r2SCAN with half a core hole run on amorphous form of InGaZnO4, O atom (neighbours Ga at 1.85 Å (which has 4 O), Zn at 1.87 Å (3 O), In at 2.27 Å (6 O), In at 2.39 Å (6 O); 3.02 Å from the defect) at an O vacancy (charge 0; the missing O was bonded to 2 Ga and 1 Zn; nearest metals Ga at 1.6 Å, Ga at 1.6 Å, Zn at 2.0 Å, Zn at 3.8 Å and In at 3.8 Å) (remark: such values missed their lab check; a learned potential made the glass) finished: O K-edge XANES onset shift (same atom, with defect minus without) = -0.70 eV, O K-edge XANES centroid shift (same atom, with defect minus without) = -0.04 eV